Compound & Symmetry & System & Theory & Remark & Theoretical band gap [eV] & observed \\
\hline
Ir2RhAl3 & Cmmm, #65 & - & DFT-PBEsol & - & 0.00 & - \\
Ba2BeN2 & I4/mmm & - & evGW0@r2SCAN & - & 1.58 & - \\
Cu2InAlS4 & I-4, #82 & - & DFT-PBEsol & - & 0.77 & - \\
VMoF6 & R-3 & +2.25% uniaxial strain along [11-20] & hybrid DFT (HSE06) & - & 2.47 & - \\
LaEr2In3 & P4/mmm, #123 & - & DFT-PBEsol & - & 0.00 & - \\
In2BAs2Sb & Imm2, #44 & - & revTPSS & doubtful: the gap is so narrow that the bands may be crossed or inverted & 0.11 & - \\
WRe3S6Te2 & P3m1, #156 & - & MS0 & - & 0.00 & - \\
Zr2N2O & I4/mmm, #139 & - & hybrid DFT (HSE06) & - & 2.70 & - \\
NaTbO2 & I41/amd & -0.5% biaxial strain in the (001) plane & HISS & - & 5.84 & - \\
HfNBr & Pmmn & - & DD-PBE0 & - & 3.59 & - \\
Sr2TaO4 & I4/mmm & at 2 GPa & HSE12 & - & 0.00 & - \\
InBiO4 & P2/c & on the lattice of YBiO4 & DFT (LDA) & - & 0.00 & - \\
V2SSe2Te & P3m1, #156 & - & DFT (r2SCAN) & - & 0.00 & - \\
MgAuSb & F-43m & - & optB88-vdW & - & 0.00 & - \\
ScAuAg & I4mm, #107 & ε_[110] = +1%, uniaxial & HSE12s & - & 0.00 & - \\
RhAsS & P2_13, #198 & - & DD-RSH-CAM+SOC & - & 1.74 & RhAsS (phase not stated): band gap = 1.2 eV \\
Se & P3_121, #152 & - & HSE06+D3(BJ) & - & 1.33 & band gap = 1.8 eV (0 K) \\
Ca2ZrPbO6 & R3, #146 & - & DFT (r2SCAN) & - & 3.00 & - \\
ZrSi4C2Ge3 & Imm2 & - & HISS & - & 0.00 & - \\
WRh & Pmma & +2.4% biaxial strain in the (010) plane, other dimensions held & hybrid DFT (HSE06) & - & 0.00 & unstrained WRh (phase not stated): band gap = 0 eV (a metal, no gap) \\
PdPt2Bi2 & R-3m, #166 & (0001) biaxial strain, ε = +1% & hybrid DFT (HSE06) & - & 0.00 & - \\
BaCa2SeO6 & R-3, #148 & (0001) biaxial strain, ε = -1% & r2SCAN+D4 & - & 3.34 & - \\
AgTl3As2Se2 & P-4m2, #115 & using the AgIn3As2Se2 cell parameters & DFT (r2SCAN) & - & 0.00 & - \\
Ti6AgGa & P-6m2 & - & MS1 & - & 0.00 & - \\
SbSBr & C2/m & at 4 GPa & HSE06+D3 & - & 1.90 & SbSBr (Pnma) at ambient pressure: optical gap = 2.2 eV (approximate, light absorption) \\
V & Im-3m, #229 & relaxed from bcc & N12-SX & - & 0.00 & band gap = 0 eV (a metal, no gap) \\
CdHe2HfF6 & Fm-3m, #225 & using the CdHe2TiF6 cell parameters & DFT (r2SCAN) & - & 7.51 & - \\
Na2CdZn3AlGaS8 & P1, #1 & - & DFT-PBEsol & - & 2.23 & - \\
Cu2P & Fm-3m & - & r2SCAN+SOC & - & 0.00 & - \\
Cu2NiSiO4 & P2/m, #10 & ε_[001] = +0.8%, uniaxial & evGW0@r2SCAN & - & 2.79 & - \\
Cs4AuHCl2 & P2/m, #10 & under uniaxial strain of +1.5% in the [010] direction, other dimensions fixed & DD-RSH-CAM & - & 4.92 & - \\
Zn2SeTe & P3m1, #156 & under 1 GPa & hybrid DFT (HSE06) & - & 1.49 & ZnSe0.5Te0.5 (alloy, F-43m) at ambient pressure: band gap = 2.12 eV \\